Task: estimate the HSE12s result for orthorhombic BAl$_{3}$Sb$_{2}$As$_{2}$ (Cmm2).
Answer: theoretical smallest direct gap 0.765 eV